compound & space group & case & theory & remark & result & expt. \\
\hline
triclinic Au$_{2}$WO$_{4}$ & P-1, No. 2 & - & DFT-HSE06 & - & calculated least direct gap 1.96 eV; calculated band gap with spin-orbit coupling 1.74 eV & - \\
rhombohedral Tb$_{3}$Fe$_{2}$Ni$_{7}$ & R-3m, No. 166 & - & DFT-r2SCAN & - & volume 14.5 Å³/atom & - \\
tetragonal CaFe$_{2}$P$_{2}$ & I4/mmm, No. 139 & - & DFT-PBEsol & - & bulk modulus 113 GPa & - \\
C15 HfNi$_{2}$ & - & (111) surface plane, non-spin-polarized & DFT-PBEsol & - & surface energy 2.36 J/m2 & - \\
trigonal BaSrFe$_{4}$O$_{8}$ & P-31m, No. 162 & (10-11) surface plane & r²SCAN+U & - & surface energy 1.18 J/m2 & - \\
monoclinic Co4Al13 & C2/m & compare: elements & BEEF-vdW & - & formation energy in BEEF-vdW -0.364 eV per atom; spread of the formation energy over BEEF-vdW's ensemble 0.059 eV per atom & - \\
rhombohedral ordered LaTe$_{0.75}$S$_{0.25}$ & R-3m, No. 166 & - & DFT-r2SCAN & - & calculated band gap 0.00 eV & - \\
trigonal Ba$_{3}$O$_{2}$Br & P-3m1, No. 164 & (11-22) surface plane & DFT-r2SCAN & - & surface energy 0.28 J/m2 & - \\
monoclinic C$_{6}$O$_{3}$N$_{6}$ & P2$_{1}$, No. 4 & - & r²SCAN+rVV10 & - & volume 12.5 Å³/atom & - \\
tetragonal RbPrTe$_{4}$ & P4/nbm, No. 125 & - & DFT-r2SCAN & - & bulk modulus 26 GPa & - \\
monoclinic RuSi$_{15}$B$_{8}$P$_{8}$ & C2, No. 5 & - & DFT-r2SCAN & - & volume 15.2 Å³/atom & - \\
scheelite-type YVO4 & I41/a & Rh on V's site & the study of a defect (r²SCAN, against HSE06's band edges) & - & defect's formation energy in mid-gap, under the growth that favours it 2.16 eV & - \\
Y3Ga5O12 & Ia-3d & - & DFT-HSE06 & - & formation energy -2.68 eV/atom & - \\
TiNiGe & Pnma & (210) surface & RPBE & - & adsorption energy of N by RPBE -0.71 eV; adsorption energy of O by RPBE -0.93 eV; adsorption energy of N less that of O by RPBE 0.22 eV & - \\
tetragonal Ba$_{2}$TeF$_{2}$ & I4/mmm, No. 139 & - & r²SCAN+rVV10 & - & bulk modulus 45 GPa & - \\
monoclinic Sr$_{23}$SnNb$_{4}$O$_{32}$ & Cm, No. 8 & - & DFT-HSE06 & the magnetic order is undecided & largest atomic moment 0.45 μB; magnetisation 0.00 T; lead of parallel spins over the best other order -2 meV per magnetic atom & - \\
Sr6ZrO8 & Fm-3m & - & DFT-r2SCAN & - & magnetic moment 0.00 μB/atom & - \\
brownmillerite-type Sr$_{2}$In$_{2}$O$_{5}$ & - & (010) surface plane & DFT-r2SCAN & - & adsorption energy of CO on a metal or metalloid ion -0.34 eV & - \\
Sr(N3)2 & P21/m & - & DFT-HSE06 & - & calculated band gap 5.20 eV & - \\
triclinic Mg$_{7}$FeSi$_{4}$O$_{16}$ & P-1, No. 2 & - & r²SCAN+U & the magnetic order is undecided & magnetic moment 0.14 μB/atom & - \\
rhombohedral InGeTe$_{2}$ & R-3m, No. 166 & (10-11) surface plane & r²SCAN+rVV10 & - & work function 4.35 eV & - \\
tetragonal KCaAs & P4/nmm, No. 129 & - & DFT-r2SCAN & - & shear modulus 12 GPa; Young's modulus 30 GPa & - \\
cubic strontium chromite & - & - & DFT-r2SCAN & - & largest atomic moment 1.59 μB; magnetisation 0.00 T; size of the spin polarisation at Fermi level 0.00 %; lead of parallel spins over the best other order -79 meV per magnetic atom & SrCrO3 (tetragonal perovskite, P4/mmm): ordered moment 0.8 μB (for Cr, minority tetragonal phase) \\
Ag2Al2Se3S & C2 & - & a search for surface states (r²SCAN+rVV10) & may differ on a face or cut of like energy & calculated reach of empty surface states into the gap 0.00 eV; calculated reach of filled surface states into the gap 0.21 eV; calculated part of the gap that surface states fill 0.21 eV & - \\